DFT results

We ran PBEsol on CoPd3Si4 (space group Pm) and found that its volume is 14 Å³/atom.

We ran PBE on CGe2OS (space group Cc) ((001) biaxial strain, ε = +0.75%) and found that its hole mass (harmonic mean over directions) is 1.648 m_e, its energy relative to the unstrained cell is 0.588 meV/atom and its mean in-plane stress, positive in tension is 0.838 GPa.